Computed values

crystal, symmetry, case, method, remark, result
amorphous In-Zn oxide (In:Zn = 1:1), -, "In atom (bonded to 5 O and 1 H; to 5 O without the defect; 1.98 Å from the defect) at an O vacancy holding two H (charge 0; as two H on metals; the missing O was bonded to 3 In and 1 Zn; nearest metals Zn at 1.9 Å, In at 2.1 Å, In at 2.2 Å, In at 2.7 Å and Zn at 3.2 Å)", LAK on r²SCAN geometries, "such values missed their lab check, which had only other elements; a learned potential made the glass", quadrupole coupling C_Q of ¹¹⁵In 234 MHz
the reaction Ta(N(CH3)2)3N* → Ta(N(CH3)2)2N* + N(CH3)2* on N-terminated ε-TaN(10-11), -, -, harmonic transition-state theory on rev-vdW-DF2, this method missed its lab check on barriers, "log10 of the forward rate constant in s⁻¹ (200 °C) 8.6; log10 of the forward rate constant in s⁻¹ (300 °C) 9.1; log10 of the forward rate constant in s⁻¹ (400 °C) 9.5; log10 of the backward rate constant in s⁻¹ (300 °C, per site at unit coverages) 0.5"
isolated system of one neutral technetium atom and one neutral cadmium atom, -, "lowest-energy state found, with respect to the isolated atoms", scalar-relativistic MP2, not checked against measurements, interaction energy (0.9 Å apart) 348.7 eV; interaction energy (1 Å apart) 218.8 eV; interaction energy (1.1 Å apart) 141.7 eV; interaction energy (1.2 Å apart) 93.65 eV; interaction energy (1.3 Å apart) 62.25 eV; interaction energy (1.4 Å apart) 41.79 eV
removal of one iodine atom from an isolated CFClI₂ molecule to leave CFClI, -, -, r²SCAN-D4//ωB97X-D3(BJ), not checked against measurements, bond dissociation energy at 0 K 1.65 eV
silicon (Si), Fd3̄m, "ordered alloy formed by replacing 1 out of every 16 Si atoms with O, charge-neutral Si₁₅O supercell, space group Imm2, sheared along [112̄] on the (111) plane, all other stresses zero", RPBE, "not checked against measurements; the cell distorts with no load, and only one orientation of that was followed; earlier instabilities weren't tested", ideal shear strength (first peak of the true stress) 6.47 GPa; engineering shear strain at the peak stress 28 %; change in the ideal shear strength from the pure host's -17.1 %
dissociation of adsorbed AlClF into adsorbed AlF and Cl on the Al/Ir-terminated IrAl(110) surface, -, -, harmonic transition-state theory on RPBE//rev-vdW-DF2, -, "log10 of the forward rate constant in s⁻¹ (200 °C) 7.5; log10 of the forward rate constant in s⁻¹ (300 °C) 8.4; log10 of the forward rate constant in s⁻¹ (400 °C) 9.1; log10 of the backward rate constant in s⁻¹ (300 °C, per site at unit coverages) 11.1"
3C-SiC, F-43m, "H migration by the interstitial mechanism, path: the lowest for long-range travel, charge +1", r2SCAN, not checked against measurements, migration barrier 0.55 eV; migration volume (positive if pressure raises the barrier) -0.9 Å³; slope of the migration barrier with tensile biaxial strain in the (001) plane (minimum over orientations) -6 meV/%; slope of the migration barrier with tensile biaxial strain in the (001) plane (maximum over orientations) 62 meV/%; slope of the migration barrier with tensile strain under uniaxial stress along [110] (minimum over orientations) -4 meV/%; slope of the migration barrier with tensile strain under uniaxial stress along [110] (maximum over orientations) 70 meV/%
wurtzite AlN co-doped with Hf on 8.33% of cation sites and C on 8.33% of anion sites, -, "zero stress, one Al₄₄Hf₄C₄N₄₄ special quasirandom structure (SQS)", r²SCAN+rVV10, -, effective coordination number of Al 4.0; mean bond length of Al 1.904 Å; effective coordination number of Hf 4.3; mean bond length of Hf 2.096 Å; effective coordination number of N 3.9; mean bond length of N 1.908 Å
"Zn₀.₆₇Mg₀.₃₃O (wurtzite), Y content 8.33% of cation sites, compensating cation vacancies 4.17% of cation sites", -, "no applied stress, one SQS realization with cell contents Zn₂₆Mg₁₆Y₄O₄₈, uniformly poled (one domain)", r²SCAN+rVV10, this method missed its lab check, "piezoelectric constant d33 23.3 pm/V; piezoelectric constant d31 -10.7 pm/V; piezoelectric constant d15 -14.0 pm/V; piezoelectric constant d33,f of a clamped film (along c) 9.89 pm/V"
clean copper (111) surface, -, "reaction Ti(NMe2)4 → C8H23N4Ti* + H* (by C-H scission; Ti(NMe2)4 = tetrakis(dimethylamido)titanium), in-plane cell area 0.88 nm²", r²SCAN+rVV10, not checked against measurements, reaction energy (from the separated reactants to the adsorbed products) -1.12 eV
oxygen vacancy (V_O) in amorphous indium zinc oxide with In:Zn = 1:3, -, S5 (153-atom structural model), DD-PBE0 + transition-state theory with r²SCAN prefactors, a learned potential made the glass; not checked against measurements, "activation energy of the defect's diffusivity (charge +2, 100 to 400 °C) 1.17 eV; log10 of the diffusivity's Arrhenius prefactor in cm²/s (charge +2, 100 to 400 °C) -0.4"
[In(HCO₃)(OH)(H₂O)₄]⁺ dissolved in water, -, "octahedral, singlet, ligand bound by 1 O, protonated at O; ligand, in any protonation state: carbonate", B3LYP-D4/C-PCM with no outer waters, -, highest harmonic wavenumber 3808 cm-1
gas-phase reaction MoF5(NMe2) → MoF5 + NMe2, -, -, PBE0-D3(BJ), not checked against measurements, bond dissociation enthalpy at 298 K 191.3 kJ/mol; reaction entropy at 298 K and 1 bar 195 J/(mol K)
gaseous LaFCl2⁻, -, "doublet, anion of: dichlorofluorolanthanum", ωB97X-D3(BJ), -, zero-point energy 0.079 eV
dissociation of adsorbed cyclo[CH(SiCl₃)CHCHCHCH] into adsorbed Cp and SiCl₃ on the Si-terminated (112) surface of tetragonal MoSi₂, -, -, rev-vdW-DF2, the saddle is mainly another motion than the bond's breaking, Si-C distance in the transition state (breaking bond) 2.11 Å; magnitude of the transition state's imaginary frequency (rigid slab) 30 cm-1; net Bader charge on the adsorbate in the transition state -0.55 e; zero-point correction to the forward barrier -0.05 eV
amorphous InGaZnO4 (cooled at 270 K/ps), -, "O atom (bonded to 1 In, 1 Ga and 1 Zn at 1.83 to 2.11 Å), defect-free, quenched sample 1", LAK on r²SCAN geometries, such values missed their lab check; a learned potential made the glass, quadrupole coupling C_Q of ¹⁷O 4.77 MHz